Calculated properties

r2SCAN+rVV10 run on IF5 on α-cristobalite SiO2(101) with 4.9 single silanols per nm², intact molecule, surface coverage 0.61 nm^-2 finished: slab deformation energy = 0.20 eV, adsorbate preparation energy = 0.08 eV, interaction energy of the strained adsorbate and surface in the distortion/interaction analysis = -1.00 eV, E_ads,nl (nonlocal dispersion part of the adsorption energy) = -0.22 eV, change in zero-point energy upon adsorption = 0.02 eV, harmonic wavenumber of the highest-frequency adsorbate mode = 682 cm-1
PW6B95-D3(BJ)//ωB97X-D3(BJ) run on the product complex of the gas-phase ligand exchange VOCl3 + Al(CH3)3 → VO(CH3)Cl2 + Al(CH3)2Cl, singlet (remark: not checked against measurements) finished: ΔH(298 K) relative to separated reactants = -117.7 kJ mol⁻¹
RPBE//r2SCAN+rVV10 run on copper (110) surface, bare before adsorption, with 16.7 × 10¹⁴ S atoms/cm² adsorbed, reaction H2S(g) → S(surface) + H2(g), surface unit cell of 0.72 nm² (remark: r2SCAN+rVV10 missed its lab check; a rebuilt layer, which a real surface needn't reach) finished: average ΔE of reaction over the coverage range from zero to the present coverage = -0.34 eV
optB88-vdW//rev-vdW-DF2 run on surface reaction IrF6(ads) + H(ads) → IrF5(ads) + HF(ads) on Ir(111) (remark: the same calculation in rev-vdW-DF2 missed its lab check; the saddle is only one stage's, and another may be higher; DFT didn't follow the whole path) finished: activation barrier with respect to the separately adsorbed reactants = 0.95 eV
optB88-vdW//r2SCAN+rVV10 run on native oxide of molybdenum, modeled as amorphous MoO3 with 4.1 OH per nm², reaction [C2H3O2]* + Ru(tmm)(CO)3 → [C2H3O2]Ru(tmm)(CO)2* + CO (Ru(tmm)(CO)3 = tricarbonyl(trimethylenemethane)ruthenium) at a full inhibitor layer of acetic acid (bound by AcOH + OH* → C2H3O2* + H2O; 4.1 per nm²), 1.46 nm² surface unit cell (remark: not checked against measurements; a structure isn't fully relaxed; from a constrained structure, not a true saddle; one patch of a glass that a learned potential made; the reference layer relaxed to a lower form) finished: energy of the transition state with respect to the separated reactants = 1.08 eV, activation barrier relative to the adsorbed state = 1.83 eV
r2SCAN run on substitutional W on an In site with added H near the amorphous HfO2/amorphous In3GaZn2O8 interface, at a depth of 3.0 Å in amorphous In3GaZn2O8 from interface 1 (remark: one site in one model; one charge is only metastable; the glass itself may hold the carrier; the same calculation in HSE06 missed its lab check) finished: Fermi level above the amorphous In3GaZn2O8 VBM at which charge states +2 and +1 have equal formation energy = 1.51 eV
RPBE//rev-vdW-DF2 run on Me-amd overlayer on the Co(0001) surface, 0.85 nm² cell, Me-amd: N,N'-dimethylacetamidinate (remark: not checked against measurements) finished: ΔE_f per adsorbate at θ = 1.2 nm⁻² (ref. CH4(g), NH3(g), H2(g)) = 5.42 eV, ΔE_f per adsorbate at θ = 2.4 nm⁻² (ref. CH4(g), NH3(g), H2(g)) = 5.60 eV, ΔE_f per adsorbate at θ = 3.5 nm⁻² (ref. CH4(g), NH3(g), H2(g)) = 6.15 eV
r2SCAN+rVV10//rev-vdW-DF2 run on the reaction CH2CCHC* → CHCCHC* + H* on Ni(111) (remark: not checked against measurements) finished: ΔE_rxn (species adsorbed separately) = -0.30 eV
ωB97M-V/C-PCM//B3LYP-D4 run on aqueous oxidation of the Si-Si bond of Si(OH)-Si at a corner of a ten-atom cage cut from silicon and capped with H, as on a (111) face (a cluster model of silicon) by H2O2, multistep oxidation in 1 M etchant with 3 extra explicit solvent waters (remark: this method missed its lab check; the change with temperature is unreliable) finished: decadic logarithm of the Eyring–Polanyi rate per bond in s⁻¹ at 80 °C with etchant at 1 mol dm⁻³ = -3.6
HSE06 run on InGaZnO4 (indium gallium zinc oxide) in P2/m, monoclinic, Zn_Ga-H_i complex, cation-ordered cell, minimum-energy defect configuration for every charge state (remark: not checked against measurements) finished: lowest eigenvalue of the elastic dipole tensor in charge state 0 (positive for lattice expansion) = 5.5 eV, intermediate eigenvalue of the elastic dipole tensor in charge state 0 (positive for lattice expansion) = 6.0 eV, largest eigenvalue of the defect force-dipole tensor at charge 0 (positive when the defect expands the lattice) = 9.2 eV
r2SCAN+rVV10 with HSE06 band edges run on 2H-MoS2 in P63/mmc, Ti on Mo's site, in the growth that favours it most, with chemical potentials relative to the elements of -3.15 eV for Ti and -1.56 eV for Mo (remark: not converged with the cell's size; not checked against measurements) finished: formation energy E_f of the defect with charge 0 for a Fermi level at the top of the valence band = 1.03 eV
harmonic transition-state theory on r2SCAN+rVV10//rev-vdW-DF2 run on elementary step CH3C(CH2)CH2* → CH3C(CH)CH2* + H* on the N-terminated (10-11) surface of ε-phase TaN (remark: the same calculation in rev-vdW-DF2 missed its lab check on barriers) finished: log10 k_f(200 °C) in s⁻¹ = 5.9, log10 k_f(300 °C) in s⁻¹ = 7.4, log10 k_f(400 °C) in s⁻¹ = 8.4, base-10 logarithm of the per-site reverse rate constant in s⁻¹ at 300 °C and unit coverages = -1.0
PBEsol ΔSCF on r2SCAN+rVV10 geometries run on amino-functionalized (001) facet of monoclinic-phase HfO2, carrying 3.8 NH2 bridges and 3.8 OH bridges per nm², O atom (bonded to H and C; donating an H bond to O) of intact adsorbed acetic acid, adsorbed at an areal density of 0.95/nm² (remark: its lab check passed, but had no case like this; the surface is metastable, as it has a lower form; at best metastable, as a reacted form is lower; a bond of the surface opens) finished: O 1s core ionization energy (relative to the vacuum level of the surface with no adsorbate, calibrated using one experimental peak) = 537.27 eV, O 1s chemical shift referenced to the substrate's own O 1s line = 2.46 eV
a collision-limit estimate on r2SCAN-D4//PBE0-D3(BJ) run on gas-phase reaction Nb(SiH3)F4 → NbF4 + SiH3 (remark: not checked against measurements) finished: log₁₀ of the upper-bound high-pressure-limit rate coefficient in s⁻¹ at 200 °C = -1.9, log₁₀ of the upper-bound high-pressure-limit rate coefficient in s⁻¹ at 300 °C = 1.4, log₁₀ of the upper-bound high-pressure-limit rate coefficient in s⁻¹ at 400 °C = 3.8
transition-state theory on rev-vdW-DF2//r2SCAN+rVV10 run on bare Mo(110) surface, reaction Ru(chd)(CO)3 → Ru(CO)3* + chd* (Ru(chd)(CO)3 = tricarbonyl(1,3-cyclohexadiene)ruthenium), in-plane cell area 1.12 nm², pressure of the gas 10 Pa (remark: this method missed its lab check on sticking probabilities; crowded by its periodic images; from a constrained structure, not a true saddle; with estimated vibrations) finished: log10 of the net turnover frequency in s⁻¹ at 150 °C, neglecting competing reactions = 2.0, log10 of the net turnover frequency in s⁻¹ at 250 °C, neglecting competing reactions = 3.8, log10 of the net turnover frequency in s⁻¹ at 350 °C, neglecting competing reactions = 3.8, log10 of the net turnover frequency in s⁻¹ at 450 °C, neglecting competing reactions = 3.5
HSE06 run on Σ5 (210)[001] symmetric tilt grain boundary in rutile SnO2 (remark: not checked against measurements; may depend on the cell's size) finished: interfacial work of separation = 1.40 J m-2